1. C4H16In2N2S7Sb2 (space group C2/c): r2SCAN+rVV10 hole mass (along b) 1.9 m_e, hole mass (along a) 2.4 m_e
2. TaZrC2 (space group P4/mmm): DFT-r2SCAN (remark: metallic, and in good metals electrons carry most of the heat) bulk over shear modulus 1.36, longitudinal sound speed 7.40 km/s, transverse sound speed 4.51 km/s, mean sound speed 4.98 km/s, Debye temperature 649 K, minimum lattice thermal conductivity 1.7 W/(m K)
3. Sn4Au4Zr3 (space group I-42m): r2SCAN shifted to the HSE06 gap refractive index at 589 nm (across c) 5.07, refractive index at 589 nm (along c) 4.47
4. UPaO5 (space group C2/c): DFT-r2SCAN formation energy -3.7 eV per atom
5. Cr4CP2 (space group P-62m): DFT-r2SCAN states at the Fermi level 0.35 per eV per atom
6. AgSF (space group P-1): DFT-r2SCAN elastic constant (C44) 17.7 GPa, elastic constant (C55) 26.1 GPa, elastic constant (C66) 9.0 GPa, elastic constant (C14) -0.2 GPa, elastic constant (C15) 0.7 GPa, elastic constant (C16) 6.7 GPa
7. Cu3TlTe3 (space group R-3): r2SCAN+rVV10 unscreened plasma energy of free electrons 2.79 eV, least unscreened plasma energy over polarisations 1.80 eV, lowest plasmon 13.17 eV, sunlight absorbed by an opaque piece 56 %, daylight through a 10 nm film 68 %, width of hyperbolic range 0.00 eV
8. CaBa8B6N12 (space group Pm-3m): r2SCAN shifted to the HSE06 gap onset of direct absorption at 10 per μm 3.98 eV, direct absorption at 589 nm 0.00 per μm, efficiency of an ideal solar cell 0.5 μm thick by direct absorption 0.5 %